First-principles data

- CaRuPb2O6 (space group R-3), +4.5% uniaxial strain along [1-100], other dimensions held: HSE density of states within about 0.2 eV of the Fermi level 0.181 states/eV per atom, spin polarisation near the Fermi level 99.74 %, largest spin moment on one atom 1.539 μB
- Pt3Co2 (space group Cmmm): BEEF-vdW density of states within about 0.2 eV of the Fermi level 0.919 states/eV per atom, spin polarisation near the Fermi level -66.10 %, largest spin moment on one atom 1.991 μB
- Ta4Co3 (space group P6/mmm): SCAN density of states within about 0.2 eV of the Fermi level 0.895 states/eV per atom
- IrRh6In (space group P4/mmm): r²SCAN+SOC density of states within about 0.2 eV of the Fermi level 0.866 states/eV per atom
- A15 V3Sn, -0.5% biaxial strain in the (111) plane: rev-vdW-DF2 (remark: doubtful: the average over energy may be far from the value at the Fermi level itself, and can even change the other way) density of states within about 0.2 eV of the Fermi level 1.636 states/eV per atom
- BaSn2 (space group P6/mmm): rev-vdW-DF2 density of states within about 0.2 eV of the Fermi level 0.515 states/eV per atom
- Sc4SnSbTe2 (space group P2/m): r²SCAN+D3(BJ)-ATM+SOC density of states within about 0.2 eV of the Fermi level 0.329 states/eV per atom
- NbMo6 (space group Fmmm): LDA density of states within about 0.2 eV of the Fermi level 0.542 states/eV per atom
- V2GaC (space group P6_3/mmc): HSE density of states within about 0.2 eV of the Fermi level 0.432 states/eV per atom
- Mg2Zr2AgPdIn2 (space group P-4m2): WC density of states within about 0.2 eV of the Fermi level 0.420 states/eV per atom
- B1 tantalum monocarbide, -1.2% biaxial strain in the (111) plane: MS-B86bl density of states within about 0.2 eV of the Fermi level 0.294 states/eV per atom, mean Fermi velocity 10.07 10⁵ m/s, energy relative to the unstrained cell 6.705 meV/atom, mean in-plane stress, positive in tension -8.152 GPa
- TiCo4Ir3 (space group I4/mmm), at 9 GPa: mBEEF (remark: doubtful: it relaxed to a cell whose proportions differ from the given one's by over 8%) density of states within about 0.2 eV of the Fermi level 0.684 states/eV per atom, spin polarisation near the Fermi level -36.93 %, largest spin moment on one atom 1.913 μB